Within hybrid DFT (HSE06), MoOCl3 [P-421m] is found to have a volume per atom of 28.3 Å³ per atom.